Simulation summary

Formula, Space group, System, Method, Remark, Result
diamond cubic Si, Fd-3m, "O on Si's site, in its lowest form at each charge", HSE, a charge isn't stable at this strain, "change in formation energy at -2% biaxial strain in the (001) plane in the most favourable orientation (charge -1, Fermi level at the valence band top) -659 meV"
amorphous In-Ga-Zn-O (In:Ga:Zn = 3:1:2), -, "Ga atom (bonded to 5 O; 3.29 Å from the defect) at an O vacancy holding one H (charge -1; as H on metal; the missing O was bonded to 3 In and 1 Zn; nearest metals In at 1.7 Å, In at 2.1 Å, In at 2.5 Å, In at 2.7 Å and Zn at 3.7 Å)", HSE06 on r²SCAN geometries, "such values missed their lab check; a learned potential made the glass; it may ionize in a larger cell; metals trap two of the electrons, and in HSE06 such forms are almost never as stable as charge +1", quadrupole coupling C_Q of ⁷¹Ga 11.1 MHz
gaseous NiO2, -, name: nickel dioxide, r²SCAN-D4//ωB97X-D3(BJ), "the singlet is spin-contaminated, so the true gap may differ much; a ground state's spin is unsure", electronic energy of the singlet relative to the quintet -0.29 eV
LaRuSi, P4/nmm, r2SCAN structure, HSE06 + Boltzmann transport with a constant mean free path, not checked against measurements, "transverse orbital magnetoresistance Δρ/ρ (averaged over three axes, with field times mean free path at 100 T nm) 0.62 %; transverse orbital magnetoresistance Δρ/ρ (averaged over three axes, with field times mean free path at 1000 T nm) 25 %; longitudinal orbital magnetoresistance Δρ/ρ (averaged over three axes, with field times mean free path at 100 T nm) 0.41 %; longitudinal orbital magnetoresistance Δρ/ρ (averaged over three axes, with field times mean free path at 1000 T nm) 13 %"
C, Fd-3m, "interstitial S, in the lowest form on its migration path", r²SCAN, this method missed its lab check, relaxation volume (charge 0) 17.3 Å³
LaF₃ (0001), -, "reaction La(NMe2)* + F* + Ga(NMe2)3(g) → La(NMe2)2* + GaF(NMe2)2(g) at a top La atom (originally bonded to 9 F), 1.33 nm² cell", RPBE//r²SCAN+rVV10, not checked against measurements; a state may be metastable, reaction energy of the ligand's uptake 1.45 eV
otherwise H-terminated Si(001)-(2×1) with nonrebonded SB steps, -, "reaction CH3* + H* → CH4(g) (recombinative desorption) at two neighbouring atoms of a step's edge (Si-CH3 and Ge-H), 4.73 nm² cell", r²SCAN+rVV10, -, zero-point correction to the activation barrier -0.11 eV
"Al-doped Si₃Ge (P-4m2, 1.5×10²¹ cm⁻³, 4.17% of Si sites substituted)", -, "ordered alloy, periodic array of neutral dopants, site beside 2 Si and 2 Ge, at the undoped r2SCAN lattice, site symmetry mm2, no spin-orbit coupling", r²SCAN, "the same calculation in HSE06 missed its lab check; another form is close in energy, and other methods may prefer it", optical effective mass (undoped host with as many holes in rigid bands) 0.373 m_e; unscreened plasma energy (undoped host with as many holes in rigid bands) 2.36 eV
amorphous In-Ga-Zn-O (In:Ga:Zn = 1:1:2), -, "In atom (bonded to 5 O; 3.24 Å from the defect) at interstitial H (charge +1; as a hydroxyl; nearest metals In at 2.5 Å, Zn at 2.5 Å, Zn at 2.5 Å, Ga at 2.9 Å and In at 3.2 Å)", r²SCAN, "such values missed their lab check, which had only other elements; a learned potential made the glass", quadrupole coupling C_Q of ¹¹⁵In -181 MHz; field-gradient asymmetry η 0.62
GaN (gallium nitride), -, "substitutional Sb impurity at the Ga site (SbGa), charge +1, spin 1/2, about C3v symmetry, nucleus: Ga with 4 N at 1.94 to 1.98 Å, 7.34 Å from the atom with the most spin", HSE, the isotropic part lacks core polarization, principal ⁶⁹Ga hyperfine value (smallest in size) 6.96 MHz; principal ⁶⁹Ga hyperfine value (middle in size) 6.96 MHz; principal ⁶⁹Ga hyperfine value (largest in size) 7.71 MHz
the gas-phase dissociation Hf(NH2)3 → Hf(NH2)2 + NH2, -, -, B2GP-PLYP-D3(BJ)//ωB97X-D3(BJ), not checked against measurements; the spin-orbit correction may lower a closed shell slightly too much, bond dissociation energy at 0 K 4.31 eV
bare W(110) surface versus an amorphous Si₃N₄ surface with 4.3 NH₂ per nm² and 4.3 NH per nm², -, "initial uptake of HfCl4 after the inhibitor isopropanol (100 Pa; a full layer wherever it stays), precursor at 10 Pa", transition-state theory on optB88-vdW//r²SCAN+rVV10 (no better than guessing on published processes), "r2SCAN+rVV10 missed its lab check on sticking probabilities; first steps on ideal surfaces, not a film's selectivity; one patch of a glass that a learned potential made; the slab has a lower form; this approach missed its lab check on selectivity; uptake on Si3N4 is rough; uptake on W(110) is rough", log10 of the uptake rate on W(110) over that on Si3N4 (150 °C) -12.2